Computed values

At the GGA-PBEsol level, polar orthorhombic (Pca21) ZrO2 with Ca on 3.12% of the cation sites and compensating vacancies on 1.56% of the O sites ((111) film at +1% biaxial strain, one quasi-random Zr31CaO63 cell, uniform polarization reversal with the polar and spacer layers swapping roles) (remark: the same calculation in r2SCAN+rVV10 missed its lab check; real films switch at far lower fields) shows an intrinsic switching field from the maximum slope of the energy path, forward of 7.3 MV/cm and an intrinsic coercive field for backward switching, from the steepest slope of the energy path of 7.2 MV/cm.